Calculated properties

At the HSE06 hybrid DFT level, a thin film exposing the (110) face of RhPt4 (roughly 9 Å in thickness, corresponding to a {210} face of the cubic parent) shows a work function of 5.40 eV.